CuAg3O2 (space group #166) by PBE -> lowest q = 0 optical phonon frequency ν_opt (minus sign if imaginary) 49.78 cm^-1
wurtzite GaAs (space group P63mc), +1.5% uniaxial strain along [0001], other dimensions held by bond-order (force field) -> lowest q = 0 optical phonon frequency ν_opt (minus sign if imaginary) 93.67 cm^-1
HfPdSi (space group Pnma), at 15 GPa by PET-MAD-S 1.6+D3(BJ) (machine-learned potential) -> lowest q = 0 optical phonon frequency ν_opt (minus sign if imaginary) 123.4 cm^-1
2H-AlN, biaxially strained by -0.8% in the (0001) plane by MEAM (force field) -> lowest q = 0 optical phonon frequency ν_opt (minus sign if imaginary) 185.3 cm^-1
InGaAl2P4 (space group P3m1), -1.5% biaxial strain in the (0001) plane by GFN1-xTB (tight binding) -> lowest q = 0 optical phonon frequency ν_opt (minus sign if imaginary) 46.81 cm^-1
Li5SbO5 (space group #12), -1.5% [001] uniaxial strain by PBEsol -> lowest q = 0 optical phonon frequency ν_opt (minus sign if imaginary) 180.9 cm^-1, direction-averaged optical dielectric constant 3.286, direction-averaged n(0) 1.813
CdHgS2 (space group #123), in the MgHgS2 lattice by PBE -> lowest q = 0 optical phonon frequency ν_opt (minus sign if imaginary) 50.52 cm^-1
Ti4S7Se (space group #160) by PET-OMAD-S (machine-learned potential) -> lowest q = 0 optical phonon frequency ν_opt (minus sign if imaginary) 97.07 cm^-1
LuYAl2O6 (space group #44) by MACE-MPA-0 (machine-learned potential) -> lowest q = 0 optical phonon frequency ν_opt (minus sign if imaginary) 64.24 cm^-1
InBN2 (space group #160), external pressure of 4 GPa by PBE -> lowest q = 0 optical phonon frequency ν_opt (minus sign if imaginary) 146.6 cm^-1
CuSbPI (space group #156) by MACE-MPA-0+D3(BJ) (machine-learned potential) -> lowest q = 0 optical phonon frequency ν_opt (minus sign if imaginary) 15.03 cm^-1
3R-MoSSe (space group R3m), +2% uniaxial strain along [11-20] by PBE+D3(BJ) -> lowest q = 0 optical phonon frequency ν_opt (minus sign if imaginary) 204.3 cm^-1
Ti2CrPt (space group #225) by PET-OMat-S (machine-learned potential) -> lowest q = 0 optical phonon frequency ν_opt (minus sign if imaginary) 191.4 cm^-1
MoTiCN (space group #123) by PET-OMat-S (machine-learned potential) -> lowest q = 0 optical phonon frequency ν_opt (minus sign if imaginary) 76.39 cm^-1
wurtzite SiGe (space group #186) by GFN1-xTB (tight binding) -> lowest q = 0 optical phonon frequency ν_opt (minus sign if imaginary) 62.48 cm^-1
CuPt-ordered InGaSb2, external pressure of 2 GPa by PBEsol -> lowest q = 0 optical phonon frequency ν_opt (minus sign if imaginary) 29.77 cm^-1
FeBr3 (space group #148), biaxially strained by -1.2% in the (0001) plane by rVV10 -> lowest q = 0 optical phonon frequency ν_opt (minus sign if imaginary) 51.88 cm^-1
CdS (space group P3m1) by r2SCAN -> lowest q = 0 optical phonon frequency ν_opt (minus sign if imaginary) 20.05 cm^-1, direction-averaged optical dielectric constant 5.481, direction-averaged n(0) 2.341 [expt.: CdS (P63mc): electronic permittivity = 5.2, refractive index = 2.5 (visible spectrum)]
ScSbO4 (space group Cmmm), +5.4% shear strain between [001] and [010] by PBE -> lowest q = 0 optical phonon frequency ν_opt (minus sign if imaginary) 117.5 cm^-1, direction-averaged optical dielectric constant 4.588
NaFeN (space group #186), biaxially strained by +0.5% in the (10-10) plane by PET-OMat-S+D3(BJ) (machine-learned potential) -> lowest q = 0 optical phonon frequency ν_opt (minus sign if imaginary) 53.29 cm^-1
Sn3N4 (space group P31c) by PBEsol -> lowest q = 0 optical phonon frequency ν_opt (minus sign if imaginary) 57.73 cm^-1
HgZnSeTe (space group #160), +2% [11-20] uniaxial strain by vdW-DF-cx -> lowest q = 0 optical phonon frequency ν_opt (minus sign if imaginary) 15.98 cm^-1
Pb2SSe (space group R-3m), +1.5% biaxial strain in the (0001) plane by PBE -> lowest q = 0 optical phonon frequency ν_opt (minus sign if imaginary) 16.33 cm^-1
HfTiO4 (space group P4/mmm), on the lattice of HfZrO4 by r2SCAN -> lowest q = 0 optical phonon frequency ν_opt (minus sign if imaginary) -331.8 cm^-1, direction-averaged optical dielectric constant 7.170, direction-averaged n(0) 2.678 [expt.: HfTiO4 (orthorhombic, Pbcn): refractive index = 2.08 (film, at 550 nm, as deposited, XPS Hf:Ti 0.48:0.52)]